revPBE run on MgCdGe2As4 (I-4), 1 + 1 superlattice finished: calculated E_gap = 0.37 eV
HSE06@PBE run on SSeZr, 2D slab, bilayer, 180° twist, S on top of S finished: calculated E_gap = 1.44 eV
RPBE run on Cu2OSe (C2, no. 5) finished: calculated E_gap = 0.00 eV
HSEsol run on Cl2Mg, 2D slab finished: calculated E_gap = 7.38 eV
PBE run on GeS2Sn (Cmc21, no. 36) finished: calculated E_gap = 0.63 eV
PBEsol run on EuIn2Si2 (P4mm, no. 99) finished: calculated E_gap = 0.00 eV
r2SCAN run on LiSc (P4/nmm), 2 + 2 superlattice finished: calculated E_gap = 0.00 eV
LDA run on NbO4V (Pmn21, no. 31), SL with (m, n) = (2, 2) finished: calculated E_gap = 0.00 eV